Calculations on neutral Si_Ge (site 3 of 6) in ordered Sn₀.₀₆₂₅Si₀.₄₃₇₅Ge₀.₅ (Pmm2, orthorhombic) (32-atom host supercell, chemical potentials taken from the elemental phases) with rev-vdW-DF2 (remark: doubtful: it includes the strain energy of another functional's geometry) yield a defect formation energy of -0.04 eV. Calculations on a (101)-oriented BaSr₂Fe₂O₆ surface (I4/mmm, tetragonal) (film 7.6 angstroms in thickness) with HISS (remark: not the ground state; doubtful: this k-mesh is coarse for a metal) yield an electron affinity of 2.43 eV. With LDA, we obtain for a neutral P vacancy (site 3 of 3) in Ca2Cu6P5 (I4/mmm) (26-atom cell) a density of states within about 0.4 eV of the Fermi level of 0.223 states/eV per atom. With PBEsol+DMFT, we obtain for neutral V_Ge (11-fold site) in Ti₂Fe₃Ge₂ (R3m, rhombohedral) (28-atom host supercell) a largest lasting moment of a d shell in the paramagnet of 0.957 μB and a largest instantaneous moment of a d shell of 1.952 μB. With rev-vdW-DF2, we obtain for a sheet of AlCl₃ (R-3, rhombohedral) (4 monolayers) a theoretical band gap of 5.50 eV. Calculations on Ge_In in ordered Sc₀.₇₅In₀.₂₅N (I4/mmm, tetragonal) (1-in-4 replacement) with r2SCAN (remark: doubtful) yield a substitution energy of 1.22 eV. With HSE06, we obtain for a (101) film of Pt₄Ag (roughly 10 Å in thickness, a {531} face of the cubic parent, outermost platinum substituted with rhodium) (remark: doubtful) a net moment of 0.50 μB/atom. Calculations on neutral Oᵢ in Fr₂AgSbCl₆ (Fm-3m, cubic) (30-atom host supercell, chemical potentials taken from the elemental phases) with r2SCAN yield a defect formation energy of 2.61 eV. With PBEsol, we obtain for the (100) surface of SrPd2Si2 (I4/mmm) (8.5 Å film) a density of states within about 0.2 eV of the Fermi level of 0.609 states/eV per atom. With BEEF-vdW, we obtain for a (110) film of MgPdAuZn (approximately 13 Å thick, with Cu on the outermost Au sites) a work function of 4.36 eV. Calculations on Pt_Nb in LiNbO₂ (P6₃/mmc, hexagonal) (1-in-8 replacement) with r²SCAN+D3(BJ)-ATM yield a substitution energy of 6.78 eV. With HSE06, we obtain for C_N (site 7 of 8) in Sc₅In₂GaN₈ (Cm, monoclinic) (1-in-32 replacement) a theoretical widest gap near the Fermi level of 2.112 eV and a theoretical gap between filled and empty levels of 0.000 eV.